Calculated properties

We ran MACE-MPA-0 (machine-learned potential) on HfGeO4 (space group P4/nbm) (remark: doubtful: the cell and its end members may not have kept one structure) and found that its enthalpy of mixing ΔH_mix from the Pbcn end members GeO2 and HfO2 is -1.156 meV/atom.